Computed values

With r²SCAN+rVV10, we obtain for C₁₅H₁₀KNO₅ (No. 4) an electron effective mass of 8.10 m0.

Calculations on O₄SSr (No. 14) with r2SCAN meta-GGA yield an electron effective mass of 0.49 m0.

Calculations on C₈H₁₀Br₂ (No. 15) with r²SCAN+rVV10 yield an electron effective mass of 2.40 m0.

With r2SCAN meta-GGA, we obtain for BaNpO₆Tc (No. 149) an electron effective mass of 13.00 m0.

Calculations on CrGeNaS₃ (No. 11) with r²SCAN+rVV10 yield an electron effective mass of 2.00 m0.

With r²SCAN+rVV10, we obtain for Ba4InTe5 (I4) an electron effective mass of 1.40 m0.

With r²SCAN+rVV10, we obtain for Sr2CdBiSb (Cmc21) an electron effective mass of 0.11 m0.

Calculations on CsI₄RbSr (No. 107) with r²SCAN+rVV10 yield an electron effective mass of 0.42 m0.

Calculations on BBe₂IO₃ (No. 167) with r2SCAN meta-GGA yield an electron effective mass of 1.50 m0.

With r2SCAN meta-GGA, we obtain for FNaO₁₂P₃Sr₃Y (No. 147) an electron effective mass of 0.52 m0.

With r²SCAN+rVV10, we obtain for Rb5NaO2Se (P4/mmm) an electron effective mass of 0.48 m0.

With r2SCAN meta-GGA, we obtain for ZrSnGe2O7 (C2) an electron effective mass of 1.90 m0.

With r2SCAN meta-GGA, we obtain for K3Sr2NpO6 (C2/m) an electron effective mass of 15.00 m0.

Calculations on TlNpSn2Cl8 (P-1) with r²SCAN+rVV10 yield an electron effective mass of 34.00 m0.

Calculations on rhombohedral FLaO with r2SCAN meta-GGA yield an electron effective mass of 1.90 m0.

With r²SCAN+U, we obtain for orthorhombic perovskite CrLaO₃ an electron effective mass of 1.10 m0.